Calculated properties

Within r²SCAN, neutral V_Si in CaYPd5Si2 (P4/mmm, #123) (relative to the pure elements, supercell of 36 atoms) is found to have a formation enthalpy of 2.28 eV. Within PET-OMat-S (machine-learned potential), neutral V_Mo (site 3 of 3) in a sheet of NbMo3S8 (relative to the pure elements, supercell of 36 atoms) is found to have a formation enthalpy of 6.27 eV. Neutral V_Co in CoNi3Ge4 (Pm, #6) (relative to the pure elements, supercell of 32 atoms) was studied in LDA (remark: doubtful: it includes the strain energy of another functional's geometry), where its formation enthalpy equals 1.26 eV. Neutral O_i in KMgAgS2 (P2/c, #13) (relative to the pure elements, supercell of 40 atoms) was studied in MACE-MPA-0 (machine-learned potential), where its formation enthalpy equals -1.18 eV. Within r²SCAN, neutral V_Ni (next to 4 Fe and 8 Ni) in FePd2Ni5 (I4/mmm, #139) (relative to the pure elements, supercell of 32 atoms) is found to have a formation enthalpy of 1.92 eV. Within HSE06, neutral Ge_i in Au4GeBi2 (P21/m, #11) (relative to the pure elements, supercell of 28 atoms) (remark: doubtful: it includes the strain energy of another functional's geometry) is found to have a formation enthalpy of 0.82 eV. Neutral V_P (site 2 of 4) in InAl4P4As (Imm2, #44) (relative to the pure elements, supercell of 30 atoms) was studied in HSE06 (remark: doubtful: it includes the strain energy of another functional's geometry), where its formation enthalpy equals 4.72 eV. Neutral N_i in Nb5Mo5Si6 (P1, #1) (relative to the pure elements, supercell of 32 atoms) was studied in PBEsol, where its formation enthalpy equals 0.60 eV. Neutral Sc_Sb in ScSbO4 (I41md, #109) (relative to the pure elements, supercell of 24 atoms) was studied in PET-OMat-S (machine-learned potential), where its formation enthalpy equals -1.79 eV. Neutral V_S (site 1 of 6) in CdZn7S6Se2 (P1, #1) (relative to the pure elements, supercell of 32 atoms) was studied in r²SCAN, where its formation enthalpy equals 3.40 eV. Within r2SCAN+SOC, neutral Vac_V in Nb4VC2N3 (Amm2, #38) (relative to the pure elements, supercell of 50 atoms) (remark: doubtful: it includes the strain energy of another functional's geometry) is found to have a formation enthalpy of 4.56 eV. A neutral S vacancy (next to 3 Cd and 1 Zn) in Cd2HgZnS4 (P1) (32-atom cell, from the pure elements) was studied in PBEsol+D3 (remark: doubtful: it includes the strain energy of another functional's geometry), where its formation enthalpy equals 3.56 eV.